{"compound": "C8H23Cl2N3V", "space_group": "Cc", "method": "HSE06", "calculated minimum vertical gap between the valence and conduction bands [eV]": 4.25}
{"compound": "Al3GdSrO7 melilite", "space_group": "Cmm2", "method": "HSE06", "calculated minimum vertical gap between the valence and conduction bands [eV]": 6.18}
{"compound": "Rb2U(PO4)2", "space_group": "P-3", "method": "r2SCAN+U", "calculated minimum vertical gap between the valence and conduction bands [eV]": 1.96, "calculated Eg (with SOC) [eV]": 1.85}
{"compound": "CsNaCeBr6", "space_group": "P-31c", "method": "HSE06", "calculated minimum vertical gap between the valence and conduction bands [eV]": 2.74, "calculated Eg (with SOC) [eV]": 2.50, "calculated direct band gap with SOC [eV]": 2.50}